Calculated properties

an O vacancy near the interface of amorphous Al2O3 on amorphous InGaZn4O7, 6.4 Å into the amorphous InGaZn4O7 from interface 1 by r2SCAN meta-GGA (remark: one site in one model; the glass itself may hold the carrier; a lower structure may be missing; the same calculation in HSE06 missed its lab check) => Fermi level above the amorphous InGaZn4O7 VBM at which charge states +2 and 0 have equal formation energy 1.24 eV
oxygen vacancy with 2 incorporated hydrogen atoms near the interface of amorphous HfO2 on amorphous InGaZn4O7, 1.8 Å into the amorphous HfO2 from interface 1 by r2SCAN meta-GGA (remark: one site in one model; one charge is only metastable; the passivant doesn't stay bonded at the defect; the same calculation in HSE06 missed its lab check) => Fermi level above the amorphous InGaZn4O7 VBM at which charge states +4 and +2 have equal formation energy 2.13 eV